We ran PBEsol ΔSCF on r2SCAN+rVV10 geometries on a Ga atom (in CH3Ga; bonded to C, and to 3 O of the surface) of the adsorbed product of the step O-H* + O-GaMe2* → (O)2GaMe* + CH4 (earlier: GaMe3 binds at O-H and loses Me as CH4) on a-InGaZnO4 functionalized with OH at 6.9 groups/nm² (coverage 0.86 per nm²) (remark: its lab check passed, but had no case like this; one small patch, and a learned potential made the glass; the surface is metastable, as it has a lower form; the product may have lower forms) and found that its ΔEB(Ga 2p3/2) relative to the substrate line is 0.45 eV.

When a surface Ga atom (bonded to 3 O, and to N of the adsorbate; 0.1 Å below the adsorbate-free surface's top heavy atom) beside the adsorbed product of the step SiMe3(NMe2) → SiMe3* + NMe2* on clean (010) surface of β-Ga2O3 (coverage 0.73 per nm²) is calculated with HSE06 ΔSCF on r2SCAN+rVV10 geometries (remark: its lab check passed, but had no case like this; the surface is metastable, as it has a lower form; the product may have lower forms), the ΔEB(Ga 2p3/2) relative to the substrate line is -0.29 eV.

When a surface Ga atom (bonded to 3 N, and to Cl of the adsorbate; 0.1 Å above the adsorbate-free surface's top heavy atom) beside reacted BCl3 (split into BCl2 (on N) and Cl (on Ga)) on clean GaN(10-10) (coverage 1.01 per nm²) is calculated with HSE06 ΔSCF on r2SCAN+rVV10 geometries (remark: its lab check passed, but had no case like this; other products may be lower), the ΔEB(Ga 2p3/2) relative to the substrate line is 0.01 eV.